Calculated properties

formula, space group, method, average volume per atom [A^3/atom]
orthorhombic Sr2Pt2ZnAl, Ibam, r²SCAN, 23.1
monoclinic Li2MnTi2S6, C2/m, r²SCAN, 17.9